Computed values

Task: estimate the r2SCAN+rVV10 result for an isolated slab of 6 cation layers cleaved from bulk rutile TiO2 (P42/mnm) along the (110) plane (2×1 cell with bare faces: 2 Sc substituted for Ti, 1 V_O, 38 Å² cell, dopant layer = 2nd cation layer from the surface) (remark: not checked against measurements).
Answer: solution energy (taking up bixbyite Sc2O3 and giving off rutile TiO2) 0.959 eV per Sc and doping-induced change in the vacuum level difference (dopant-side surface minus opposite surface) -0.49 eV

Q: What does r2SCAN on r2SCAN+rVV10 geometries give for a freestanding AlN thin film with (10-10) orientation and 6 cation layers derived from the wurtzite structure (P63mc) (3x2 cell, bare film, Sc-doped at 1 Al sites, cell area 92 Å², dopants in the central layers) (remark: not checked against measurements)?
A: The solution energy (taking up rock-salt ScN and giving off wurtzite AlN) is 1.247 eV per Sc and the magnitude of the dopant-induced change in the vacuum potential step across the slab is 0.04 eV.

Task: estimate the LDA on r2SCAN+rVV10 geometries result for a slab model of the orthorhombic Pca21 Hf0.5Zr0.5O2 (001) surface (free-standing, 6 cation layers) (P ∥ c, Hf/Zr layer-ordered, 1×2 supercell, passivated by 2 OH⁻ on the +P face and 2 H⁺ on the −P face, 2 Sc_Hf + 1 V_O per 53 Å², dopants in the top cation layer of the −P face) (remark: not checked against measurements).
Answer: solution energy of Sc taking up bixbyite Sc2O3 and giving off monoclinic HfO2 -0.359 eV per Sc

Task: estimate the PBEsol on r2SCAN+rVV10 geometries result for a freestanding GaN thin film with (0001) orientation and 7 cation layers derived from the wurtzite structure (P63mc) (2×2 periodicity with 3 × (OH⁻ on the positive-polarization face + H⁺ on the negative-polarization face), Sc_Ga doping of 1 per 35 Å² cell in the outermost cation layer at the negative-polarization face) (remark: not checked against measurements).
Answer: solution energy (taking up rock-salt ScN and giving off wurtzite GaN) 1.272 eV per Sc